According to r2SCAN on HSE06 geometries, Ir on Al's site in alpha-Al2O3 (R-3c) (charge +2, spin 1, about C1 symmetry, nucleus: O with 3 Al at 1.88 to 2.04 Å and 1 Ir at 1.93 Å, 1.93 Å from the atom with the most spin) (remark: in a test radical the isotropic part was over 25% off the all-electron value) has an isotropic ¹⁷O hyperfine coupling a of -9.77 MHz and an axial ¹⁷O hyperfine coupling b (A∥ = a + 2b) of -11.2 MHz.

At the DD-PBE0 on HSE06 geometries level, the complex formed by a silicon-on-hafnium substitution and an interstitial copper atom in m-hafnium oxide (charge +2, spin 1/2, about C1 symmetry, nucleus: O with 1 Si at 1.80 Å, 1 Cu at 1.96 Å and 2 Hf at 2.26 to 2.31 Å, 1.96 Å from the atom with the most spin) shows an isotropic ¹⁷O hyperfine coupling a of -41.6 MHz, an axial ¹⁷O hyperfine coupling b (A∥ = a + 2b) of -15.7 MHz, a quadrupole coupling eQVzz/h of ¹⁷O of 5.12 MHz and a net spin on the atom (in its Voronoi cell) of 0.084 electrons.